Task: estimate the DFT-r2SCAN result for ThZr3Pt4 in Pmm2, no. 25.
Answer: E_form -1.18 eV atom⁻¹

Q: What does DFT-r2SCAN give for BeO in Pa-3, no. 205?
A: The E_form is -2.60 eV atom⁻¹.
In experiments on BeO (P63mc), the formation enthalpy is -609.4 kJ/mol (298 K).

Q: What does DFT-r2SCAN give for CaBi2ZrS6 in Fdd2, no. 43?
A: The E_form is -1.21 eV atom⁻¹.

Task: estimate the DFT-r2SCAN result for PtAu2ZrO5 in Pmn21, no. 31.
Answer: E_form -1.40 eV atom⁻¹

Q: What does r2SCAN+U give for LuCuO3 in Pnma, no. 62?
A: The E_form is -2.25 eV atom⁻¹.

Task: estimate the DFT-PBEsol result for Ti3Mn4Al in Im-3m.
Answer: E_form -0.25 eV atom⁻¹

Q: What does r2SCAN+U+rVV10 give for MnCrF7 in C2?
A: The E_form is -2.68 eV atom⁻¹.

Task: estimate the DFT-r2SCAN result for Mn4Ir2PtGa in Imm2, no. 44.
Answer: E_form -0.43 eV atom⁻¹

Task: estimate the DFT-r2SCAN result for YCu3Ge2 in P6/mmm, no. 191.
Answer: E_form -0.26 eV atom⁻¹

Q: What does r2SCAN+rVV10 give for AgCuPtS2 in P-4m2?
A: The E_form is -0.29 eV atom⁻¹.

Q: What does DFT-r2SCAN give for Sc4Si in I4/m?
A: The E_form is -0.25 eV atom⁻¹.

Q: What does r2SCAN+U give for CuMnTeO4F2 in Pna21, no. 33?
A: The E_form is -1.61 eV atom⁻¹.